Simulation summary

## adlayer of RhCp on Rh(211), 1.07 nm² of surface per periodic cell
rev-vdW-DF2 results
remark: not checked against measurements; at best metastable in rev-vdW-DF2; a forced packing, past saturation
mean formation energy per adsorbate (4.7 per nm², against Rh(s), CH4(g) and H2(g)): 5.44 eV

## an adlayer of HCOO on Mo(111), 1.2 nm² cell
RPBE//rev-vdW-DF2 results
remark: the surface itself rearranges
mean formation energy per adsorbate (11.6 per nm², against H2O(g), CH4(g) and H2(g)): 2.21 eV

## HCOO adsorbed on Ru(10-11), 0.93 nm² of surface per periodic cell
r2SCAN+rVV10//rev-vdW-DF2 results
mean formation energy per adsorbate (7.6 per nm², against H2O(g), CH4(g) and H2(g)): 0.68 eV
mean formation energy per adsorbate (8.6 per nm², against H2O(g), CH4(g) and H2(g)): 1.05 eV
mean formation energy per adsorbate (10.8 per nm², against H2O(g), CH4(g) and H2(g)): 1.67 eV

## Si-terminated hexagonal MoSi2(10-11) covered with atomic hydrogen, 1.07 nm² of surface per periodic cell
optB88-vdW//rev-vdW-DF2 results
remark: not checked against measurements; the surface itself rearranges
mean formation energy per adsorbate (23.4 per nm², against H2(g)): -0.03 eV

## CN adlayer on the Ni/Si-terminated NiSi(010) surface (b < a < c), 1.16 nm² of surface per periodic cell
r2SCAN+rVV10//rev-vdW-DF2 results
remark: not checked against measurements
mean formation energy per adsorbate (0.9 per nm², against CH4(g), NH3(g) and H2(g)): 2.22 eV
mean formation energy per adsorbate (5.2 per nm², against CH4(g), NH3(g) and H2(g)): 2.28 eV
mean formation energy per adsorbate (6.9 per nm², against CH4(g), NH3(g) and H2(g)): 2.46 eV
mean formation energy per adsorbate (7.8 per nm², against CH4(g), NH3(g) and H2(g)): 2.64 eV

## an adlayer of atomic O on Si-terminated C54-TiSi2(111), 1.36 nm² cell
rev-vdW-DF2 results
remark: not checked against measurements
mean formation energy per adsorbate (0.7 per nm², against O2(g)): -3.53 eV

## adsorbate layer of CH on NiSi2(111) with Si termination, 1.15 nm² of surface per periodic cell
rev-vdW-DF2 results
remark: not checked against measurements
mean formation energy per adsorbate (0.9 per nm², against CH4(g) and H2(g)): 1.87 eV

## adlayer of Cp on Al-terminated θ-CuAl2(001), 1.83 nm² of surface per periodic cell
rev-vdW-DF2 results
remark: not checked against measurements
mean formation energy per adsorbate (0.5 per nm², against CH4(g) and H2(g)): 4.99 eV
mean formation energy per adsorbate (1.1 per nm², against CH4(g) and H2(g)): 5.06 eV
mean formation energy per adsorbate (1.6 per nm², against CH4(g) and H2(g)): 5.05 eV
mean formation energy per adsorbate (2.2 per nm², against CH4(g) and H2(g)): 5.03 eV
mean formation energy per adsorbate (2.7 per nm², against CH4(g) and H2(g)): 5.02 eV
mean formation energy per adsorbate (3.8 per nm², against CH4(g) and H2(g)): 5.40 eV

## an adlayer of atomic C on Ir(211), 1.09 nm² cell
RPBE//rev-vdW-DF2 results
mean formation energy per adsorbate (0.9 per nm², against CH4(g) and H2(g)): 1.58 eV
mean formation energy per adsorbate (3.7 per nm², against CH4(g) and H2(g)): 1.77 eV
mean formation energy per adsorbate (5.5 per nm², against CH4(g) and H2(g)): 1.92 eV

## adlayer of atomic Si on Si-terminated TiSi(210) (axes b < c < a), 0.97 nm² of surface per periodic cell
RPBE//rev-vdW-DF2 results
remark: not checked against measurements; lies above a mixture of thinner and denser layers in rev-vdW-DF2
mean formation energy per adsorbate (4.1 per nm², against SiH4(g) and H2(g)): 0.05 eV
mean formation energy per adsorbate (6.2 per nm², against SiH4(g) and H2(g)): 0.07 eV
mean formation energy per adsorbate (8.2 per nm², against SiH4(g) and H2(g)): 0.08 eV
mean formation energy per adsorbate (10.3 per nm², against SiH4(g) and H2(g)): 0.04 eV
mean formation energy per adsorbate (12.3 per nm², against SiH4(g) and H2(g)): 0.04 eV

## adsorbed CH on the Si/Ti-terminated (0001) surface of Ti5Si3, 1.44 nm² of surface per periodic cell
optB88-vdW//rev-vdW-DF2 results
remark: not checked against measurements; its magnetic state may differ from rev-vdW-DF2's
mean formation energy per adsorbate (2.1 per nm², against CH4(g) and H2(g)): 0.30 eV

## copper (111) substrate carrying an adsorbed layer of atomic chlorine, 0.9 nm² of surface per periodic cell
r2SCAN+rVV10//rev-vdW-DF2 results
mean formation energy per adsorbate (8.9 per nm², against Cl2(g)): -2.12 eV
mean formation energy per adsorbate (10.0 per nm², against Cl2(g)): -1.94 eV
mean formation energy per adsorbate (12.2 per nm², against Cl2(g)): -1.25 eV

## I adlayer on the Si-terminated t-WSi2(112) surface, 1.24 nm² of surface per periodic cell
r2SCAN+rVV10//rev-vdW-DF2 results
remark: not checked against measurements; the surface itself rearranges
mean formation energy per adsorbate (5.6 per nm², against I2(g)): -1.52 eV
mean formation energy per adsorbate (6.4 per nm², against I2(g)): -1.40 eV
mean formation energy per adsorbate (7.2 per nm², against I2(g)): -1.31 eV
mean formation energy per adsorbate (8.0 per nm², against I2(g)): -1.19 eV
mean formation energy per adsorbate (8.8 per nm², against I2(g)): -0.97 eV
mean formation energy per adsorbate (9.6 per nm², against I2(g)): -0.80 eV

## an adlayer of atomic P on Si-terminated IrSi(011) (axes b < a < c), 1.57 nm² cell
optB88-vdW//rev-vdW-DF2 results
remark: not checked against measurements; the surface itself rearranges; lies above a mixture of thinner and denser layers in rev-vdW-DF2
mean formation energy per adsorbate (11.4 per nm², against PH3(g) and H2(g)): -0.74 eV

## atomic Si adlayer on Co/Si-terminated CoSi2(110), 1.21 nm² of surface per periodic cell
r2SCAN+rVV10//rev-vdW-DF2 results
remark: not checked against measurements
mean formation energy per adsorbate (0.8 per nm², against SiH4(g) and H2(g)): -0.26 eV
mean formation energy per adsorbate (12.4 per nm², against SiH4(g) and H2(g)): -0.36 eV
mean formation energy per adsorbate (14.8 per nm², against SiH4(g) and H2(g)): -0.37 eV

## an adlayer of atomic Cl on Si-terminated TaSi2(10-12), 1.53 nm² cell
RPBE//rev-vdW-DF2 results
remark: not checked against measurements; the surface itself rearranges; at best metastable in rev-vdW-DF2
mean formation energy per adsorbate (9.2 per nm², against Cl2(g)): -1.50 eV

## CH3C adsorbed on Pt(111), 1.29 nm² of surface per periodic cell
optB88-vdW//rev-vdW-DF2 results
mean formation energy per adsorbate (0.8 per nm², against CH4(g) and H2(g)): 0.83 eV
mean formation energy per adsorbate (3.1 per nm², against CH4(g) and H2(g)): 0.96 eV
mean formation energy per adsorbate (4.7 per nm², against CH4(g) and H2(g)): 1.09 eV
mean formation energy per adsorbate (6.2 per nm², against CH4(g) and H2(g)): 1.29 eV
mean formation energy per adsorbate (7.8 per nm², against CH4(g) and H2(g)): 1.52 eV
mean formation energy per adsorbate (8.6 per nm², against CH4(g) and H2(g)): 1.65 eV

## layer of O adatoms on Si-terminated PtSi (011) (axes b < a < c), 1.58 nm² of surface per periodic cell
r2SCAN+rVV10//rev-vdW-DF2 results
remark: not checked against measurements; the surface itself rearranges
mean formation energy per adsorbate (5.1 per nm², against O2(g)): -3.16 eV

## adsorbate layer of CN on NbSi2(10-12) with Si termination, 1.53 nm² of surface per periodic cell
rev-vdW-DF2 results
remark: not checked against measurements; lies above a mixture of thinner and denser layers in rev-vdW-DF2
mean formation energy per adsorbate (7.8 per nm², against CH4(g), NH3(g) and H2(g)): 2.36 eV

## an adlayer of atomic P on Co(0001), 0.85 nm² cell
optB88-vdW//rev-vdW-DF2 results
remark: not checked against measurements
mean formation energy per adsorbate (1.2 per nm², against PH3(g) and H2(g)): -1.47 eV
mean formation energy per adsorbate (4.7 per nm², against PH3(g) and H2(g)): -1.47 eV
mean formation energy per adsorbate (7.1 per nm², against PH3(g) and H2(g)): -1.36 eV
mean formation energy per adsorbate (9.4 per nm², against PH3(g) and H2(g)): -1.28 eV
mean formation energy per adsorbate (10.6 per nm², against PH3(g) and H2(g)): -1.23 eV
mean formation energy per adsorbate (11.8 per nm², against PH3(g) and H2(g)): -1.18 eV

## adlayer of IrCp on Al/Ir-terminated IrAl(110), 1.79 nm² of surface per periodic cell
r2SCAN+rVV10//rev-vdW-DF2 results
remark: not checked against measurements
mean formation energy per adsorbate (3.9 per nm², against Ir(s), CH4(g) and H2(g)): 6.26 eV
mean formation energy per adsorbate (4.5 per nm², against Ir(s), CH4(g) and H2(g)): 6.58 eV
mean formation energy per adsorbate (5.0 per nm², against Ir(s), CH4(g) and H2(g)): 6.91 eV
mean formation energy per adsorbate (5.6 per nm², against Ir(s), CH4(g) and H2(g)): 7.18 eV

## NH2 adlayer on Si-terminated RhSi(011), MnP structure type, axes chosen so that b < a < c, 1.58 nm² of surface per periodic cell
rev-vdW-DF2 results
remark: not checked against measurements; the surface itself rearranges; at best metastable in rev-vdW-DF2; may be far too high, as forms that rebuild the surface were set aside
mean formation energy per adsorbate (15.2 per nm², against NH3(g) and H2(g)): 0.05 eV

## an adlayer of CN on N-terminated ε-TaN(10-11), 1.12 nm² cell
rev-vdW-DF2 results
remark: not checked against measurements
mean formation energy per adsorbate (0.9 per nm², against CH4(g), NH3(g) and H2(g)): 0.84 eV
mean formation energy per adsorbate (1.8 per nm², against CH4(g), NH3(g) and H2(g)): 0.89 eV
mean formation energy per adsorbate (3.6 per nm², against CH4(g), NH3(g) and H2(g)): 1.04 eV
mean formation energy per adsorbate (4.5 per nm², against CH4(g), NH3(g) and H2(g)): 1.36 eV
mean formation energy per adsorbate (5.4 per nm², against CH4(g), NH3(g) and H2(g)): 1.56 eV
mean formation energy per adsorbate (7.1 per nm², against CH4(g), NH3(g) and H2(g)): 1.95 eV

## tungsten (110) substrate carrying an adsorbed layer of atomic carbon, 1.14 nm² of surface per periodic cell
rev-vdW-DF2 results
remark: the surface itself rearranges
mean formation energy per adsorbate (7.0 per nm², against CH4(g) and H2(g)): 0.82 eV
mean formation energy per adsorbate (10.5 per nm², against CH4(g) and H2(g)): 0.99 eV
mean formation energy per adsorbate (12.3 per nm², against CH4(g) and H2(g)): 1.11 eV
mean formation energy per adsorbate (13.2 per nm², against CH4(g) and H2(g)): 1.16 eV